Calculated properties

K$_{3}$HBr$_{2}$ (P$\bar{3}$m1, #164) was studied in r²SCAN+rVV10 shifted to the HSE06 gap, where its lowest photon energy with direct absorption coefficient α$_{dir}$ ≥ 1 μm⁻¹ equals 5.10 eV, its calculated absorption onset relative to the band gap equals 0.50 eV, its lowest photon energy with direct absorption coefficient α$_{dir}$ ≥ 10 μm⁻¹ equals 5.22 eV, its α$_{direct}$ at λ = 589 nm equals 0.00 per μm and its ideal solar cell efficiency for a 0.5 μm thick absorber with direct absorption only equals 0.0 %.
Within r²SCAN+rVV10, Bi$_{2}$In$_{2}$Ba$_{2}$As (C2/m, #12) is found to have a real permittivity ε′ at 633 nm of 2.1 and an imaginary part of the dielectric function at 633 nm of 10.
Within r2SCAN, La2YbPdPt2Sn3 (Amm2) is found to have a net magnetization of 0.0 μB per atom.
Within HSE06, U$_{3}$SrCs$_{2}$Se$_{8}$ (R3m, #160) is found to have a calculated bandgap of 2.3 eV.
Within r2SCAN, Sc$_{3}$AsP$_{2}$ (Pnma, #62) is found to have a Sc 3d PDOS at E$_{F}$ (states/eV/Sc atom) of 0.13, an As 4s PDOS at E$_{F}$ (states/eV/As atom) of 0.00, an As 4p PDOS at E$_{F}$ (states/eV/As atom) of 0.097 and a P 3p PDOS at E$_{F}$ (states/eV/P atom) of 0.082.
CoPa2MoO8 (I-4) was studied in r²SCAN+U, where its ΔE$_{f}$ equals -3.0 eV per atom.
WMo2MnB4 (Amm2) was studied in r2SCAN, where its density of states at the Fermi energy including spin-orbit interaction equals 0.38 per eV per atom.
Within r2SCAN, Sc4MgCo3 (P4/mmm) is found to have a volume-specific absorption cross-section σ$_{abs}$/V of a small sphere in H₂O (400–700 nm) of 14 μm²/μm³ and a volume-specific absorption cross-section σ$_{abs}$/V of a small sphere in H₂O (700–1350 nm) of 6.7 μm²/μm³.
GaZn$_{4}$Ag$_{2}$ (C2/m, #12) was studied in r2SCAN, where its unscreened Drude plasma frequency ħω_p equals 6.95 eV, its smallest principal value of unscreened ħω_p equals 6.76 eV, its ħω of the lowest plasmon equals 11.55 eV, its localised surface plasmon Q factor (−ε$_{1}$/ε$_{2}$) for 633 nm light equals 0.56, its solar absorptance α$_{s}$ (opaque) equals 27 % and its visible light transmittance of a 10 nm film equals 14 %.
Within r2SCAN, La2CrNi3As4 (P-4m2) is found to have a log-log slope of magnetic moment versus volume of 0.65 and an inverse volume compressibility of 110 GPa.
PuAg$_{2}$Tl$_{2}$Se$_{4}$ (C2/m, #12) was studied in r²SCAN+rVV10, where its avg. Bader vol. (Tl) equals 29.7 Å^3, its avg. Bader vol. (Ag) equals 19.1 Å^3, its avg. Bader vol. (Pu) equals 19.9 Å^3 and its avg. Bader vol. (Se) equals 29.3 Å^3.
Within r2SCAN, GaZnAuMg (R3m, #160) is found to have an ω$_{p}$ of 7.38 eV, an rms electron group velocity at E$_{F}$ of 11.9 ×10⁵ m/s, an electrical resistivity times electron MFP of 11.3 ×10⁻¹⁶ Ω m², a lowest free-carrier plasma energy of 6.00 eV, a maximum Drude plasma frequency of 7.98 eV and a resistivity × MFP along the best axis of 9.77 ×10⁻¹⁶ Ω m².